Simulation summary

B3LYP-D4/C-PCM with no outer waters run on [Sn(C₆H₄O₂)(H₂O)₂] dissolved in water, distorted seesaw, singlet, ligand bound by 2 phenolic O; ligand, in any protonation state: catecholate finished: bond length from Sn to the ligand's phenolic O = 2.127 Å, shortest Sn–OH2 bond length = 2.628 Å, longest Sn–O(aqua) distance = 2.635 Å